First-principles data

1. H diffusion along the (11-22)[1-100] symmetric tilt grain boundary in hcp Ru: RPBE (remark: the same calculation in r2SCAN missed its lab check) E_seg relative to the most stable bulk Ru site (negative = bound) -0.10 eV